Calculated properties

Q: What does r2SCAN give for Mn substituting for Ni at the Σ5 (310)[001] symmetric tilt grain boundary in CsCl-type NiAl (most stable site, one solute atom per 0.78 nm²)?
A: The nearest Al neighbour distance from the Mn solute is 2.60 angstrom, the nearest Ni neighbour distance from the Mn solute is 2.80 angstrom, the Hirshfeld-projected local moment on the Mn impurity atom is 3.40 μB and the Mn solute Voronoi volume is 14.4 Å³.